Computed values

Within LAK on r²SCAN geometries, an O atom (bonded to 3 In and 1 Zn; 2.98 Å from the defect) at an O vacancy holding one H (charge -1; as H on metal; the missing O was bonded to 2 In and 2 Zn; nearest metals In at 2.0 Å, Zn at 2.0 Å, In at 2.5 Å, Zn at 2.8 Å and Ga at 3.6 Å) in amorphous InGaZnO4 (remark: such values missed their lab check; a learned potential made the glass; it may ionize in a larger cell; metals trap two of the electrons, and in HSE06 such forms are almost never as stable as charge +1; the sign means little, as η is near 1) is found to have a quadrupole coupling C_Q of ¹⁷O of 2.32 MHz.
Within HSE06 on r²SCAN+rVV10 geometries, polar orthorhombic (Pca21) Hf0.5Zr0.5O2 with Sc on 6.25% of the cation sites and compensating vacancies on 1.56% of the O sites ((111) film at +3% biaxial strain, one quasi-random Hf15Zr15Sc2O63 cell, uniform polarization reversal with oxygen crossing the cation planes, through Pbcm) is found to have a calculated band gap (at the transition state) of 4.94 eV.
Within r²SCAN+rVV10, HfCl4 adsorbed on a full inhibitor layer of butylphosphonic acid (bound by BuPO3H2 → PC4H10O3* + ½ H2; 5.7 per nm²) on clean (0001) surface of ruthenium (A = 1.57 nm² per cell) (remark: the reference layer relaxed to a lower form) is found to have a shortest distance from the molecule's Hf to an inhibitor's H of 2.96 Å, a height of the precursor's Hf above the undisturbed layer's top heavy atom of 2.0 Å and a net Bader charge of the adsorbed molecule of -0.04 e.
dissociative electron ionisation of isolated (CF3)2CHOH to CF3CH(O)CF3⁺ + H + 2e⁻ (cation rearranged) (parent molecule: hexafluoroisopropanol) was studied in r²SCAN-D4//ωB97X-D3(BJ), where its thermochemical threshold energy at 0 K equals 12.62 eV.
Within transition-state theory on r²SCAN+rVV10, an adsorbed Ru monomer on a pseudomorphic Nb double layer on Mo(110) (remark: not checked against measurements; the added element's arrangement is assumed) is found to have a rate per path of hopping in the easiest direction (25 °C) of 190000 s⁻¹, a rate per path of hopping in the easiest direction (100 °C) of 4.6e+06 s⁻¹, a rate per path of hopping in the easiest direction (250 °C) of 1.7e+08 s⁻¹ and a rate per path of hopping in the easiest direction (400 °C) of 1.3e+09 s⁻¹.
the reaction Ir(CH3CH(CH2)CH3)F5* → IrF5* + CH3CH(CH2)CH3* on Al/Ir-terminated IrAl(110) was studied in harmonic transition-state theory on RPBE//rev-vdW-DF2 (remark: the barrier may be far too high, as the path may not begin at the reactant's lowest pose; only an estimate, as no saddle converged), where its log10 of the backward rate constant in s⁻¹ (300 °C, per site at unit coverages) equals 2.2.
layered hexagonal Al0.75Sc0.25N alloyed with La (16.7% of the cation sublattice), flat layers imposed (epitaxial constraint: wurtzite-phase (0001), biaxial strain -1%, single quasirandom configuration, Al28Sc12La8N48) was studied in r²SCAN+rVV10, where its effective coordination number of Al equals 3.5, its mean bond length of Al equals 1.860 Å, its effective coordination number of La equals 3.6, its mean bond length of La equals 2.300 Å, its effective coordination number of Sc equals 4.0 and its mean bond length of Sc equals 2.064 Å.
Within r²SCAN + one-dimensional multiphonon theory with HSE06 coupling, Se on Si's site in diamond cubic Si (space group Fd-3m) (net spin 1 μB at charge +1 and 0 μB at charge 0) (remark: from an extrapolated curve; other routes probably dominate; such values missed their lab check badly, and real capture can be far faster) is found to have a direct multiphonon capture cross-section at 300 K (electron capture at charge +1) of 3.4e-16 cm².
Within rev-vdW-DF2, N2O adsorbate on the clean (111) surface of rhodium (coverage 1.01 per nm², reacted: split into N2 (on Rh) and O (on Rh), 1 N-O bond opened) (remark: the same calculation in r2SCAN+rVV10 missed its lab check; other products may be lower) is found to have a reactive adsorption energy from the gas (negative if exothermic) of -3.11 eV.
Within DD-PBE0, the chlorine-on-oxygen substitutional defect in amorphous indium-gallium-zinc oxide (In:Ga:Zn molar ratio of 1:1:2) (E_F − E_CBM = 0, vs. ½Cl2 and ½O2) (remark: a learned potential made the glass; not checked against measurements) is found to have a standard deviation over sites of the formation energy (charge +1) of 0.43 eV.
the aqueous-phase oxidation of SiH(GeH3)(OH)-GeH3 (a model cluster for SiGe) with H2O2 at the Si-Ge bond (3 extra explicit H2O, [etchant] = 1 M, multistep oxidation pathway) was studied in ωB97M-V/SMD//B3LYP-D4 (remark: this method missed its lab check; ωB97M-V's barriers for Ge and SiGe are far above those from measured etch rates), where its gas-phase electronic part of the Gibbs energy barrier at 25 °C equals -25.6 kJ/mol, its continuum solvation part of the Gibbs energy barrier at 25 °C equals 62.3 kJ/mol, its zero-point part of the Gibbs energy barrier at 25 °C equals 0.9 kJ/mol, its thermal enthalpy part of the Gibbs energy barrier at 25 °C equals -0.9 kJ/mol and its entropic (-TΔS) part of the Gibbs energy barrier at 25 °C equals 54.9 kJ/mol.
A C atom (in C4H9O; bonded to 2 H and 2 C; one of 2 alike) of reacted butanal (turned into C4H9O (with H from the slab, on Si)) on Si0.5Ge0.5(100)-(2×1) slab whose dimer atoms each carry one H (coverage 0.82 × 10¹⁴ cm⁻²) was studied in PBEsol ΔSCF on r²SCAN+rVV10 geometries (remark: not checked against measurements; one random arrangement of the alloy; other products may be lower), where its core-level C 1s binding-energy shift (relative to C bonded to 2 H and 2 C in gaseous butanal, 1.52 and 1.52 Å from its heavy neighbours) equals -1.73 eV.
the gas-phase reaction InH2(OH) → InH(OH) + H was studied in ωB97M(2)//PBE0-D3(BJ) (remark: not checked against measurements), where its bond dissociation enthalpy at 298 K equals 291.4 kJ/mol.
Within one-shot HSE06 on r²SCAN+rVV10 orbitals and geometries, a free-standing (112) film of 8 cation layers cut from tetragonal (P42/nmc) HfO2 (indexed on a 3.6 × 3.6 × 5.2 Å cell, with 1 H2O taken up on each face per 36 Å² cell) (remark: the same calculation in r2SCAN+rVV10 missed its lab check; it may have no barrier to the lower form; only metastable) is found to have a surface energy (mean of both faces, relative to the crystal and free H2O at 0 K) of 0.56 J/m² and an energy change from the bare film (per H2O taken up, negative if favorable) of -2.566 eV.
Mo(CO)6 adsorbed on a full inhibitor layer of butylamine (bound by BuNH2 + OH* → C4H10N* + H2O; 3.6 per nm²), less one molecule per cell, on a-Al2O3 with an OH site density of 7.2 sites/nm² (surface cell area 1.11 nm², p = 10 Pa) was studied in transition-state theory on r²SCAN+rVV10 (remark: not checked against measurements; one patch of a glass that a learned potential made; the slab has a lower form; with estimated vibrations), where its log10 of the equilibrium fractional coverage by the intact molecule, ignoring reactions (250 °C) equals -7.0.
Within r2SCAN meta-GGA, interstitial H in amorphous Ga-Zn-O with an Ga/Zn atomic ratio of 2/1 (charge +1 (hydroxyl), O–Ga bond lengths 1.89 and 2.14 Å, H to next O 1.99 Å) (remark: a learned potential made the glass; this method's wavenumbers just missed their lab check) is found to have a harmonic O-H stretch wavenumber of 3502 cm-1, a O-H bond length of 0.979 Å and a Bader charge of H of 0.60 e.
Within B2GP-PLYP-D3(BJ)//ωB97X-D3(BJ), the electron-induced dipolar dissociation of gaseous OsH4 into H⁻ and OsH3⁺ (remark: not checked against measurements) is found to have a thermochemical threshold energy at 0 K of 10.83 eV.
the gas-phase dissociative electron attachment e⁻ + Ru(allyl)Br(CO)3 → RuBr(CO)3⁻ + allyl was studied in PBE0-D3(BJ)//ωB97X-D3(BJ) (remark: not checked against measurements), where its thermochemical threshold energy at 0 K equals -0.33 eV.
Within B3LYP-D4/C-PCM, the second intermediate in the aqueous cleavage of the Si-N bond of SiF2-NH in the ring SiF2NH(SiH2NH)2 (a cluster model of silicon nitride) by HF with H3O⁺ (3 further explicit waters, etchant at 1 mol/L, its parts already together, associative path; at this point: adduct) is found to have a Si-N distance (bond to the leaving group) of 1.991 Å.
Within harmonic transition-state theory on optB88-vdW//rev-vdW-DF2, Nb(CH3)2Cl_ads → Nb(CH3)2_ads + Cl_ads on silicon-terminated NbSi2(10-12) (remark: the same calculation in rev-vdW-DF2 missed its lab check on barriers; a bond is so stretched that an adsorbate may be little more than its pieces) is found to have a log10 of the backward rate constant in s⁻¹ (300 °C, per site at unit coverages) of 9.0.
Within PBE0-D3(BJ)/SMD//B3LYP-D4, the aqueous-phase NH3 attack that cleaves the Al–O bond of the Al-silicate model cluster Al(OH)2(H2O)-OSi(OH)3 (3 additional explicit H₂O, etchant at 1 mol L⁻¹, path starting with binding of the new group at the metal center) (remark: this method missed its lab check; the change with temperature is unreliable; the metal has fewer neighbors than in many solids, so may react far more easily than its film; the metal may hold too few waters; ωB97M-V's barriers on metals are below measured ones; forms with a further bridge, which can be much lower, were left out) is found to have a log10 of the Eyring rate per bond in s⁻¹ (80 °C, 1 mol/L of etchant) of 4.2.
Within PBE0-D3(BJ), the gas-phase reaction MoO2F2 → MoO2F + F is found to have a bond dissociation enthalpy at 298 K of 538.9 kJ/mol and a reaction entropy at 298 K and 1 bar of 152 J/(mol K).
The vacancy–hydrogen complex (V_{Ge}–H_{i}) in rutile germanium dioxide (space group P42/mnm, tetragonal) (Q = -2, S = 1/2, point group ~Cs) was studied in DD-PBE0 on HSE06 geometries, where its net spin on all the Ge atoms equals -0.02 electrons, its net spin on all the H atoms equals 0.00 electrons and its net spin on all the O atoms equals 1.02 electrons.
Within harmonic transition-state theory on rev-vdW-DF2, the loss of one H atom from adsorbed CH3CH to the Co(0001) surface, leaving CH3C* and H* (remark: this method missed its lab check on barriers) is found to have a log10 of the forward rate constant in s⁻¹ (200 °C) of 12.9, a log10 of the forward rate constant in s⁻¹ (300 °C) of 12.9, a log10 of the forward rate constant in s⁻¹ (400 °C) of 13.0 and a log10 of the backward rate constant in s⁻¹ (300 °C, per site at unit coverages) of 6.9.